First-principles data

TiC in Fm3̄m, #225, interstitial Au diffusion; r2SCAN; Bader charge of Au (in the lowest state) -0.70 e; magnetic moment of Au (in the lowest state) 0.0 μB; relaxation volume (in the lowest state) 24.8 Å³; shortest Au-C distance (in the lowest state) 2.19 Å; shortest Au-Ti distance (in the lowest state) 2.42 Å